Simulation summary

ordered GeTe0.8S0.2 (space group Imm2, orthorhombic); r2SCAN+rVV10 shifted to the HSE06 gap; calculated onset above band gap 0.28 eV; onset of direct absorption at 10 per μm 1.11 eV; direct absorption at 589 nm 110 per μm; efficiency of an ideal solar cell 0.5 μm thick by direct absorption 14.6 %
Ag2 Ga8 Pt1 (space group C2/m, monoclinic); DFT (r2SCAN); nearest neighbours (Ga–Ga) 2.50 Å; nearest neighbours (Pt–Ga) 2.53 Å; nearest neighbours (Ag–Ga) 2.66 Å
Ga4 Ir1 Rh2 (space group Cmmm, orthorhombic); DFT (r2SCAN); electrons per atom (filled shells, Ga 4p) 2.0; band centre from the Fermi level (filled shells, Ga 4p) -4.39 eV
Ga1 Pt1 Y2 (space group P4/mmm, tetragonal); DFT (r2SCAN); mean Bader basin volume (Y) 15.6 Å³; mean Bader basin volume (Pt) 29.3 Å³; mean Bader basin volume (Ga) 27.4 Å³
Au3 Ca2 Sb1 (space group Pmm2, orthorhombic); DFT (r2SCAN); interband ε2 (0.5 eV) 18; interband ε2 (0.75 eV) 9.3; interband ε2 (1 eV) 8.8; interband ε2 (1.25 eV) 11; interband ε2 (1.5 eV) 12; interband ε2 (2 eV) 12
Ag3 Ca2 Sr1 (space group P4/mmm, tetragonal); DFT (r2SCAN); shear modulus 15.8 GPa; Young's modulus 41.6 GPa; Poisson ratio 0.31; density 5.13 g/cm³; hydrostatic bulk modulus 36.9 GPa; universal anisotropy index 0.04
CrRuIr2 (space group P4/mmm); DFT (r2SCAN); volume 13.7 Å³ per atom
BaBiAs (space group C2/m); r2SCAN+rVV10; plasma frequency 1.63 eV; rms Fermi velocity 4.14 ×10⁵ m/s; resistivity times mean free path 78.8 ×10⁻¹⁶ Ω m²; lowest plasma frequency 1.31 eV; highest plasma frequency 2.05 eV; resistivity times mean free path along best axis 52.4 ×10⁻¹⁶ Ω m²